Computed values

- (101̄1)-oriented Ni₂Co₇ surface (P3̄1m, no. 162), 9.4 Å thick: GGA-PBEsol density of states N(E) averaged over approximately EF ± 0.2 eV 1.158 states/eV per atom, spin polarization ratio near the Fermi energy -73.76 %, maximum atom-resolved spin moment 1.883 μB
- (112̄0)-oriented WNb₂TaC₄ surface (R3m, no. 160), 6.3 Å thick: r²SCAN+SOC work function Φ 4.13 eV
- (112̄0)-oriented AlAuHf surface (P6₃/mmc, no. 194), 4.4 Å thick: SCAN+rVV10 work function Φ 4.68 eV
- (0001)-oriented Al₄Ir₂Mn surface (R3̄m, no. 166), 20.1 Å thick: optB88-vdW density of states N(E) averaged over approximately EF ± 0.2 eV 0.425 states/eV per atom, spin polarization ratio near the Fermi energy -38.51 %, maximum atom-resolved spin moment 2.979 μB